Computed values

amorphous In-Ga oxide (In:Ga = 1:2), O atom (bonded to 3 In and 1 Ga; 2.65 Å from the defect) at interstitial H (charge -1; as H on metal; nearest metals In at 1.8 Å, Ga at 2.3 Å, Ga at 2.5 Å, In at 3.0 Å and In at 3.1 Å) by r2SCAN (remark: such values missed their lab check; a learned potential made the glass; usually not the lowest form at this charge; the sign means little, as η is near 1) -> ¹⁷O C_Q -2.49 MHz, EFG asymmetry parameter η 0.96
amorphous In-Ga oxide (In:Ga = 1:5), O atom (bonded to 3 Ga at 1.88 to 1.94 Å), defect-free, quenched sample 7 by r2SCAN (remark: such values missed their lab check; a learned potential made the glass) -> ¹⁷O C_Q 4.85 MHz, EFG asymmetry parameter η 0.20
amorphous In-Ga-Zn oxide (In:Ga:Zn = 3:1:1), O atom (bonded to 3 In; 3.58 Å from the defect) at an O vacancy holding two H (charge +2; as one H on metal and a hydroxyl; the missing O was bonded to 3 In and 1 Zn; nearest metals In at 2.1 Å, In at 2.2 Å, Zn at 2.7 Å, In at 2.7 Å and Zn at 2.9 Å) by r2SCAN (remark: such values missed their lab check; a learned potential made the glass) -> ¹⁷O C_Q 2.49 MHz, EFG asymmetry parameter η 0.78
amorphous gallium zinc oxide with an atomic Ga:Zn ratio of 2:1, O atom (bonded to 2 Ga and 1 Zn; 3.98 Å from the defect) at an O vacancy holding two H (charge 0; as two H on metals; the missing O was bonded to 2 Ga and 1 Zn; nearest metals Ga at 1.7 Å, Zn at 1.8 Å, Ga at 2.1 Å, Ga at 3.0 Å and Ga at 3.3 Å) by r2SCAN (remark: such values missed their lab check; a learned potential made the glass) -> ¹⁷O C_Q 5.67 MHz, EFG asymmetry parameter η 0.26